We ran r²SCAN on the point defect Zr_{Ta} in L12 TaRh₃ (sublattice concentration 1/8) and found that its lattice constant a is 3.877 Å, its mean distance between the dopant and its 12 nearest neighbours is 2.777 Å and its relative change in mean atomic volume is 0.602 %. We ran SG4 on the point defect Csᵢ⁰ in Cs₂Y₂S₃Te (P3m1) (32-site supercell) and found that its calculated max. energy gap near E_F is 0.912 eV and its calculated energy separation between the highest filled and lowest empty states is 0.000 eV. When the (100) surface of Rb2MgCl2Br2 (I4/mmm) (10.0 Å film) is calculated with PBEsol, the electron affinity (EA) is 1.92 eV. We ran BEEF-vdW on LaCo₂Ga₅ (Immm) and found that its calculated bandgap is 0.00 eV. We ran r²SCAN on the point defect Ti_{Pd} in Pd₂B (Pnnm) (sublattice concentration 1/16) and found that its mean density of states in a window of roughly ±0.4 eV centred on E_F is 0.308 states/eV per atom. When the (101) surface of Ca4La2As3O2 (I4/mmm) (13.3 Å film) is calculated with LDA (remark: doubtful: it includes the strain energy of another functional's geometry), the surface energy σ is 0.96 J/m^2. When YLu₃As₂SbBi (Pm) is calculated with PBEsol, the mean density of states in a window of roughly ±0.4 eV centred on E_F is 0.197 states/eV per atom and the mixing enthalpy with respect to P2/m Lu₄As₂SbBi and P2/m Y₄As₂SbBi is 1.015 meV per atom. When the (100) surface of Zr2CoGe (P21/m) (10.1 Å film) is calculated with HSE06, the mean density of states in a window of roughly ±0.2 eV centred on E_F is 0.495 states/eV per atom. When a (001)-oriented surface of InGaS₂ (C2/c) (t_film = 11.9 Å) is calculated with r²SCAN, the electron affinity (EA) is 3.66 eV. When a neutral Hf vacancy (next to 5 Co, 7 Cr and 4 Hf) in HfCrCo (Amm2) (36-atom cell) is calculated with HSE06, the mean density of states in a window of roughly ±0.4 eV centred on E_F is 0.618 states/eV per atom. We ran HISS on a (100)-oriented surface of LaCoSb₂ (P4/nmm) (t_film = 6.5 Å) and found that its net magnetization is 0.54 μB per atom. When the point defect V_{Ta}⁰ (site 1 of 2) in Ta₂MoAlN₂ (P4/nmm) (48-atom supercell, elemental reference states) is calculated with HSE06 (remark: doubtful: it includes the strain energy of another functional's geometry), the formation energy is 2.93 eV.